Simulation summary

## Si2SO3 (space group P1), P1 order with 42% unlike pairs
HSE06 hybrid DFT results
energy per atom referenced to the C2-ordered phase with 54% unlike pairs: 10.85 meV atom⁻¹